## Ba-Pd compound Ba4Pd [Pm-3m]
HISS results
lowest optical-branch frequency at the BZ center (negative for an imaginary mode): 43.30 cm^-1

## Ni2CuIn2 [P-3m1]
r2SCAN meta-GGA results
unit-cell edge length a: 4.149 Å
c: 5.302 Å
crystallographic density Dx: 8.624 g cm⁻³
avg. NN distance rNN: 2.521 Å
shortest center-to-vertex distance in the Cu coordination polyhedron: 2.509 Å
maximum first-shell Cu–neighbour separation r_max: 2.509 Å

## HfPtGe (hafnium platinum germanide) [Pnma], (010) biaxial strain, ε = +1%
HSE06 hybrid DFT results
calculated band gap: 0.00 eV

## W3Se4STe [Cm], pressurized to 1 GPa
PET-MAD-S 1.6+D3(BJ) (machine-learned potential) results
atomic volume: 20.4 Å3/atom

## Na2ScTiS4 (sodium scandium titanium sulfide) [P2/m]
DFT (PBEsol) results
calculated band gap: 0.00 eV

## Ru-Pt-Al compound Ru2PtAl3 [Cmmm]
DFT (PBEsol) results
remark: without LO-TO splitting
ω_max(Γ): 353 cm^-1

## Mg3NbAu4 [P4/mmm], +2% biaxial strain in the (001) plane, other dimensions held
DFT (PBEsol) results
calculated band gap: 0.00 eV

## MgBeZn3Se5 (magnesium beryllium zinc selenide) [Imm2]
TASK results
calculated band gap: 3.47 eV

## Hg4Cd2S3Se3 [Cm]
HSE06 hybrid DFT results
calculated band gap: 0.58 eV

## Mo-Cr-W-Co compound Mo4CrW5Co2 [C2/m]
PET-OMat-S (machine-learned potential) results
atomic volume: 15.2 Å3/atom

## Sc2MoO6 (scandium molybdenum oxide) [I-42m], with the lattice vectors of Lu2MoO6
HSE06 hybrid DFT results
calculated band gap: 4.58 eV

## Zn3PbS3Te [R3m]
HSE06 hybrid DFT results
calculated lowest direct bandgap: 1.967 eV

## AgInVF6 (silver indium vanadium fluoride) [F-43m]
SCAN results
calculated band gap: 0.00 eV

## L12 Ni3Pt [Pm-3m], +3% [110] uniaxial strain
DFT-LDA results
calculated band gap: 0.00 eV

## GaBN2 [P-6m2], pressurized to 3 GPa
HSE06+D3 results
unit-cell edge length a: 2.902 Å
c: 6.547 Å
crystallographic density Dx: 3.774 g cm⁻³
avg. NN distance rNN: 1.676 Å
shortest center-to-vertex distance in the Ga coordination polyhedron: 1.676 Å
maximum first-shell Ga–neighbour separation r_max: 1.676 Å

## Nb2AuCuAg4Te8 [I-4m2]
r2SCAN meta-GGA results
direction-averaged hole mass mh (harmonic mean): 0.436 m_0

## KBiF6 [R-3]
N12 results
lowest optical-branch frequency at the BZ center (negative for an imaginary mode): 66.85 cm^-1
average ε∞: 2.167
polarization-averaged long-wavelength refractive index: 1.472
birefringence n∥ − n⊥ relative to the optic axis: 0.020

## ordered In0.2Al0.8P0.8Sb0.2 [R3m], (0001) biaxial strain, ε = +2%
r2SCAN meta-GGA results
conduction-band effective mass: 0.37 m_0

## platinum disulfide (PtS2) [P-3m1], with the lattice vectors of NiS2
DFT (PBEsol) results
density of states within about 0.2 eV of the Fermi energy: 0.119 states/eV per atom

## La2YIn3S6 (lanthanum yttrium indium sulfide) [C2/m], +2.25% biaxial strain parallel to (010), zero out-of-plane strain
WC results
conduction-band effective mass: 0.96 m_0

## SrBi2TiO6 (strontium bismuth titanium oxide) [R3]
r2SCAN meta-GGA results
enthalpy of formation: -2.28 eV per atom

## SnGe2 (tin germanide) [C2221]
DFT (PBEsol) results
atomic volume: 23.4 Å3/atom

## ordered Zr0.5Ti0.5Ge0.5Si1.5 [C2]
revTPSS results
density of states within about 0.2 eV of the Fermi energy: 0.359 states/eV per atom

## FeAlSi2 (iron aluminum silicide) [Cmcm]
r2SCAN meta-GGA results
enthalpy of formation: -0.17 eV per atom